First-principles data

LC-ωPBE predicts that BeO (space group P4_2/mnm, no. 136) has a theoretical maximum gap around the Fermi energy of 14.90 eV and a theoretical occupied-unoccupied gap of 14.90 eV. In the lab, BeO (P63mc) shows a band gap of 10.5 eV (300 K, average over anisotropy).

vdW-DF-C09 predicts that Ge substituting for Si in ilmenite-type ZnSiO3 (space group R-3) (1 in 8) has a theoretical maximum gap around the Fermi energy of 3.811 eV and a theoretical occupied-unoccupied gap of 3.811 eV.

HSE06 predicts that SrScCuTe3 (space group Cmcm, no. 63) has a theoretical maximum gap around the Fermi energy of 0.957 eV and a theoretical occupied-unoccupied gap of 0.957 eV.

LDA predicts that a Se(Cl) center in Rb2GeCl4Br2 (space group I4/mmm, no. 139) (1 in 16) (remark: doubtful) has a theoretical maximum gap around the Fermi energy of 0.325 eV.

r²SCAN gives a Ni(N) center in AgBC4N4 (space group P-43m, no. 215) (1 in 16) a theoretical maximum gap around the Fermi energy of 1.080 eV and a theoretical occupied-unoccupied gap of 0.000 eV.

LDA gives a V(In)^{0} center (site 1 of 2) in In2GaAl4P7 (space group Cm, no. 8) (28-atom cell) a theoretical maximum gap around the Fermi energy of 1.164 eV and a theoretical occupied-unoccupied gap of 0.000 eV.

HSE06+D3(BJ) gives In8Te3Se4S (space group Pm, no. 6) a theoretical maximum gap around the Fermi energy of 1.032 eV and a theoretical occupied-unoccupied gap of 1.032 eV.

MGGAC predicts that an In(Sn) center in BaAu2SnS4 (space group C222_1, no. 20) (1 in 4) has a theoretical maximum gap around the Fermi energy of 1.309 eV and a theoretical occupied-unoccupied gap of 0.000 eV.

HSE06 predicts that Ca2MoO5 (space group C2, no. 5) has a theoretical maximum gap around the Fermi energy of 4.550 eV and a theoretical occupied-unoccupied gap of 4.550 eV.

HSE06 predicts that Al2SSe2 (space group I4_1md, no. 109) has a theoretical maximum gap around the Fermi energy of 3.575 eV and a theoretical occupied-unoccupied gap of 3.575 eV.

PBEsol gives a Hg(Zn) center (next to 4 S) in Zn4S3Te (space group P-4m2, no. 115) (1 in 16) a theoretical maximum gap around the Fermi energy of 0.935 eV and a theoretical occupied-unoccupied gap of 0.935 eV.

DD-RSH-CAM gives a Bi(Li)^{0} center (site 1 of 2) in NaLi2BiBr6 (space group R3, no. 146) (40-atom cell) a theoretical maximum gap around the Fermi energy of 3.703 eV and a theoretical occupied-unoccupied gap of 3.703 eV.